First-principles data

[DFT-PBEsol] Zr₄SiC₂Sb (space group P-6m2, No. 187): volume = 16.6 Å³/atom
[DFT-PBEsol] Sr₂GeN₂F₂ (space group P-3m1, No. 164): bulk modulus = 62 GPa